Within LDA, an ordered Sn0.5Si0.5(100) slab (Pmma, no. 51) (slab thickness 6.4 Å, H-passivated) is found to have a conduction band minimum below the vacuum level of 3.98 eV.
Within PBE, a sheet of SnGeSe2 (Pmc21) (2 layers) (remark: doubtful) is found to have a conduction band minimum below the vacuum level of 3.96 eV.
An ultrathin sheet of ordered As2S1.5Se1.5 (Cm, no. 8) (1L) was studied in HSE06@PBE, where its conduction band minimum below the vacuum level equals 4.20 eV.
Within MS2, an ultrathin sheet of Cr2I2ClBr3 (remark: doubtful) is found to have a conduction band minimum below the vacuum level of 4.41 eV.
An ultrathin sheet of ordered W0.5Mo0.5S2 (Pm, no. 6) (2L) was studied in LDA (remark: doubtful), where its conduction band minimum below the vacuum level equals 4.41 eV.
Within HSE06, a Na3ClI2(11-20) slab (P-3m1, no. 164) (film thickness 8.8 Å) is found to have a conduction band minimum below the vacuum level of 2.13 eV.
Within r2SCAN+D4, a NaCl-type YbTe(001) slab (film thickness 12.5 Å) (remark: 4f levels left out) is found to have a conduction band minimum below the vacuum level of 3.04 eV.
an alpha-CdSO4(100) slab (Pmn2_1, no. 31) (film thickness 6.5 Å) was studied in PBEsol, where its conduction band minimum below the vacuum level equals 4.61 eV.
An ultrathin sheet of GeBi2Te4 (R-3m, no. 166) (2L) was studied in LDA, where its conduction band minimum below the vacuum level equals 4.47 eV.
Within PBE, Ti_{V} (site 2 of 2) in a sheet of V2MoO8 (sublattice concentration 1/6) (remark: doubtful) is found to have a conduction band minimum below the vacuum level of 8.35 eV.
a Na2Te(111) slab (Fm-3m, no. 225) (film thickness 16.4 Å) was studied in PBE0@PBE, where its conduction band minimum below the vacuum level equals 1.32 eV.
Within PBE+D3, the (0001) surface of beta-Ge3N4 (P63/m) (6.2 Å film) is found to have a conduction band minimum below the vacuum level of 5.02 eV.
a MgCuO3(0001) slab (R-3, no. 148) (film thickness 9.1 Å) was studied in r²SCAN, where its conduction band minimum below the vacuum level equals 7.46 eV.
Within PBEsol, an ordered PbSe0.75Te0.25(100) slab (C2/m, no. 12) (film thickness 21.4 Å) is found to have a conduction band minimum below the vacuum level of 4.65 eV.
The (110) surface of HfSiO4 (I41/amd) (7.0 Å film) was studied in PBE0@PBE, where its conduction band minimum below the vacuum level equals 2.67 eV.
Within PBE, the (11-20) surface of In2Ga2P3As (R3m) (10.2 Å film) is found to have a conduction band minimum below the vacuum level of 4.10 eV.
Within LDA, an ultrathin sheet of WSeS (P-3m1, no. 164) (2L) is found to have a conduction band minimum below the vacuum level of 4.53 eV.
Within optB88-vdW, a thortveitite-type In2Ge2O7(110) slab (film thickness 16.0 Å) is found to have a conduction band minimum below the vacuum level of 6.30 eV.
Within PBEsol, a rocksalt KCl(001) slab (Fm-3m, no. 225) (film thickness 12.5 Å) is found to have a conduction band minimum below the vacuum level of 1.22 eV. In the lab, KCl (Fm-3m) shows an electron affinity of 0.4 eV.
Within PBEsol, a PbGeSSe(010) slab (Pmn2_1, no. 31) (film thickness 11.5 Å) is found to have a conduction band minimum below the vacuum level of 3.02 eV.
The (11-20) surface of CuPt-ordered InGaAs2 (R3m) (10.4 Å film) was studied in r2SCAN+D4, where its conduction band minimum below the vacuum level equals 4.02 eV.
An ultrathin sheet of Al2Ga2Te2SeS was studied in revPBE+D3 (remark: doubtful), where its conduction band minimum below the vacuum level equals 3.36 eV.
Within PBE+D3(BJ), an ultrathin sheet of BiSbSeTe2 (R3m, no. 160) (3L) (remark: doubtful) is found to have a conduction band minimum below the vacuum level of 4.44 eV.
A (100) film of HfO2 (about 10 Å thick, with Se for the outermost O) was studied in PBEsol, where its conduction band minimum below the vacuum level equals 4.90 eV.
Within PBE, a KLaHf2O6(100) slab (Imm2, no. 44) (film thickness 5.9 Å) is found to have a conduction band minimum below the vacuum level of 1.87 eV.
a NaGdSSe(11-20) slab (R3m, no. 160) (film thickness 4.1 Å) was studied in PBEsol, where its conduction band minimum below the vacuum level equals 3.45 eV.
The (010) surface of CaF2 (Pmc21) (4.2 Å film) was studied in r²SCAN, where its conduction band minimum below the vacuum level equals 2.41 eV.
Within PBE, a PbSeO3(001) slab (P2_1/m, no. 11) (film thickness 19.2 Å) (remark: doubtful: the cells may differ in a second way, such as a distortion that only some of them made, so their differences needn't come from the stated change) is found to have a conduction band minimum below the vacuum level of 2.58 eV.
Within PBEsol, a PbSnSe2(100) slab (P4/nmm, no. 129) (film thickness 6.5 Å) is found to have a conduction band minimum below the vacuum level of 4.09 eV.
The (100) surface of SiO2 (I41/amd) (5.3 Å film) was studied in PBEsol, where its conduction band minimum below the vacuum level equals 3.01 eV. When SiO2 (amorphous) is measured, the electron affinity is 0.9 eV (300 K, approximate).
An ultrathin sheet of ZrS2 was studied in LDA, where its conduction band minimum below the vacuum level equals 5.55 eV.
an orthorhombic perovskite ScAlO3(001) slab (film thickness 7.4 Å) was studied in PBEsol, where its conduction band minimum below the vacuum level equals 2.81 eV.